{"formula": "Ag₆MnF₁₂", "sg": "R3̄", "case": "(0001) face", "xc": "r2SCAN", "E_vac − EF [eV]": 6.4}
{"formula": "ThHg₂Sn", "sg": "P4/mmm", "case": "(113) face", "xc": "r2SCAN", "E_vac − EF [eV]": 3.7}